Q: What does r2SCAN on HSE06 geometries give for a F–vacancy defect pair (F_i–V_Si) in Si-I (charge 0, spin 1/2, about Cs symmetry, nucleus: Si with 3 Si at 2.32 to 2.33 Å, with the most spin) (remark: the isotropic part lacks core polarization)?
A: The isotropic ²⁹Si hyperfine coupling a is -314 MHz and the axial ²⁹Si hyperfine coupling b (A∥ = a + 2b) is -61.4 MHz.

Q: What does B2GP-PLYP-D3(BJ)//ωB97X-D3(BJ) give for the gas-phase dissociative electron attachment e⁻ + BMe2F → BMe2 + F⁻ (remark: not checked against measurements)?
A: The thermochemical threshold energy at 0 K is 3.90 eV.

Task: estimate the r2SCAN-D4//ωB97X-D3(BJ) result for the gas-phase dissociation GaH(NEtMe) → Ga(NEtMe) + H (remark: not checked against measurements).
Answer: bond dissociation energy at 0 K 1.45 eV

Q: What does HSE06 ΔSCF on r2SCAN+rVV10 geometries give for a C atom (in C5HF6O2; bonded to O and 2 C; one of 2 alike) of reacted hexafluoroacetylacetone (enol) (split into C5HF6O2 (on Zr) and H (on O)) on clean (-111) face of ZrO2 in the monoclinic phase (adsorbate coverage of 0.75 per nm²) (remark: not checked against measurements; other products may be lower; less sure, as electrons probably drifted into a level that the hole pulls down)?
A: The core-level C 1s binding-energy shift (relative to C bonded to O and 2 C in gaseous Hhfac, 1.31, 1.36 and 1.52 Å from its heavy neighbours) is -1.21 eV.

Task: estimate the r2SCAN+rVV10 result for a single Br atom on freestanding graphene with a pore formed by removing one C₆ ring and replacing the 6 edge atoms with O (position: landing site).
Answer: distance from the sheet's mid-plane 2.86 Å, Bader charge of Br -0.48 e, magnetic moment in the PAW sphere of Br 0.29 μB, shortest distance from the guest Br to the sheet's C 2.92 Å, largest displacement of an atom of the sheet 0.05 Å and net spin moment 1 μB

Task: estimate the transition-state theory on ωB97M-V//PBE0-D3(BJ) result for the gas-phase reaction Rh(C5Me5)(chd) + H2 → RhH(chd) + C5Me5H (chd: 1,3-cyclohexadiene) (remark: not checked against measurements; the saddle lies below the separated products; unsure, as CCSD(T) disagrees; oxidative addition wasn't searched).
Answer: log10 of the rate per molecule in s⁻¹ under 100 Pa of the co-reactant (200 °C) -17.1, log10 of the rate per molecule in s⁻¹ under 100 Pa of the co-reactant (300 °C) -13.5 and log10 of the rate per molecule in s⁻¹ under 100 Pa of the co-reactant (400 °C) -10.9

Task: estimate the ωB97M-V/C-PCM//B3LYP-D4 result for the aqueous cleavage of the Si-O bond of Si(OH)2-O in the ring Si(OH)2O(SiH2O)3 (a cluster model of SiO2) by H3PO4 (with 3 extra explicit water molecules and 1 M etchant, via an associative route) (remark: this method missed its lab check).
Answer: Gibbs energy of the reactant complex relative to the separated reactants (25 °C) 29.4 kJ/mol, Gibbs energy of the first transition state relative to the separated reactants (Si-O forms, 25 °C) 50.6 kJ/mol, Gibbs energy of the first intermediate relative to the separated reactants (adduct, 25 °C) 43.5 kJ/mol, Gibbs energy of the second transition state relative to the separated reactants (H transfer, 25 °C) 77.1 kJ/mol, Gibbs energy of the second intermediate relative to the separated reactants (adduct, 25 °C) 63.6 kJ/mol and Gibbs energy of the product complex relative to the separated reactants (25 °C) 27.6 kJ/mol

Q: What does ωB97M(2)//PBE0-D3(BJ) give for the gas-phase reaction SiH2Cl2 + H2O → SiHCl2(OH) + H2?
A: The reaction enthalpy at 298 K is -98.7 kJ/mol.

Q: What does HSE06 ΔSCF on r2SCAN geometries give for a Ga atom (neighbours O at 1.83, 1.89 and 1.96 Å; H at 1.57 Å; nearest metal Ga at 3.00 Å; 1.57 Å from the defect) at an O vacancy holding two H (charge +2; as one H on metal and a hydroxyl; the missing O was bonded to 1 Ga and 2 Zn; nearest metals Ga at 1.8 Å, Zn at 2.5 Å, Zn at 2.8 Å, In at 3.1 Å and Ga at 3.7 Å) in low-density a-InGaZnO4 (ρ = 4.75 g/cm³) (remark: not checked against measurements; a learned potential made the glass; without the cell's charged background, about 0.2 eV higher per unit of positive charge)?
A: The core-level Ga 2p binding-energy shift (relative to its element's mean in the defect-free film) is 1.27 eV.

Task: estimate the DD-RSH-CAM result for F at an interstitial site (F_i) in A-La2O3 (remark: a lower state may be missing; r2SCAN misplaces the host's 4f levels; a charge may not be stable; the host's gap may be too wide; the guest may have taken a host atom's site; this method missed its lab check).
Answer: transition level above valence band (+3/+2) 1.10 eV, transition level below conduction band (+3/+2) 5.18 eV, transition level above valence band (+2/+1) 1.27 eV and transition level below conduction band (+2/+1) 5.01 eV

Task: estimate the HSE06 ΔSCF on r2SCAN+rVV10 geometries result for a Cl atom (bonded to Si of the surface) of reacted SiCl4 (split into Cl3Si (on O) and Cl (on Si)) on surface of dried amorphous SiO2, with exposed Si atoms under strain and 1.4 free OH per square nanometre (adsorbate coverage of 0.69 per nm²) (remark: not checked against measurements; one small patch, and a learned potential made the glass; the surface is metastable, as it has a lower form; other products may be lower).
Answer: core-level Cl 2p3/2 binding-energy shift (relative to Cl bonded to Si in gaseous SiCl4) -0.73 eV

Task: estimate the HSE result for a Cl atom occupying a F lattice site (Cl_F) in rhombohedral AlF3 (remark: the carriers may be the host's own; a charge may not be stable).
Answer: highest stable charge 2 e